crystal  case  functional  remark  isotropic part of the ⁸⁹Y hyperfine tensor [MHz]  Y-89 axial HFCC b (A∥ = a_iso + 2b) [MHz]
cubic O3Y2  Ti on the Y site, charge 0, spin 1/2, on the Y site with 6 O at a mean 2.28 Å, about S6 symmetry, nucleus: Y with 6 O at 2.25 to 2.32 Å, 3.46 Å from the atom with the most spin, mean of 6 alike  r2SCAN on HSE06 geometries  hardly checked against measurements for such a metal; the isotropic part lacks core polarization  -1.47  -0.08